Calculated properties

HSE06 hybrid DFT gives a gold atom occupying an aluminum lattice site in magnesium aluminate spinel [Fd$\bar{3}$m] (remark: this charge state isn't settled) a d$_{min}$(Au–O), q = -1 of 2.14 angstrom, a displacement of Au from the lattice site in charge state -1 of 0.00 angstrom, a d$_{min}$(Au–O), q = -2 of 2.10 angstrom, a displacement of Au from the lattice site in charge state -2 of 0.74 angstrom, a d$_{min}$(Au–O), q = -4 of 2.54 angstrom and a displacement of Au from the lattice site in charge state -4 of 0.68 angstrom.